Calculated properties

CdZn3S2Te2 (space group P3m1), neutral Cd vacancy, 32-atom cell, from the pure elements by r²SCAN+SOC (remark: doubtful) => formation enthalpy 3.14 eV
V2W3N5 (space group Cm), neutral Vac_N (site 4 of 5), 30-atom cell, chemical potentials of the pure elements by HSE06 (remark: doubtful: it includes the strain energy of another functional's geometry) => formation enthalpy 0.38 eV
neptunium monosulfide (space group Pm-3m), neutral V_S, Np-rich limit, 32-atom supercell by r2SCAN (remark: doubtful: it includes the strain energy of another functional's geometry) => formation enthalpy 0.47 eV
CaY2In9 (space group P4/mmm), neutral V_In (site 2 of 4), 24-atom cell, chemical potentials of the pure elements by PBEsol (remark: doubtful) => formation enthalpy 1.24 eV